Formula & Symmetry & Case & Method & Remark & Result \\
\hline
tetragonal silver zinc gallium sulfide (AgZn$_2$GaS$_4$) & I$\bar{4}$2m & - & vdW-DF3-opt2 & - & volume 20.5 Å³/atom \\
Au4Cu2Ga & I4/mmm & - & HSE06 & - & calculated band gap 0.00 eV \\
cubic Ba-Na-Mg compound BaNa$_2$Mg & Fm$\bar{3}$m & on the lattice of BaCa2Mg & LDA+SOC & - & density of states within about 0.2 eV of the Fermi level 0.949 states/eV per atom; mean Fermi velocity 3.393 10⁵ m/s \\
orthorhombic beryllium mercury cadmium telluride (BeHgCdTe$_3$) & Imm2 & - & HSE06 & without LO-TO splitting & highest zone-center phonon frequency 433 cm-1 \\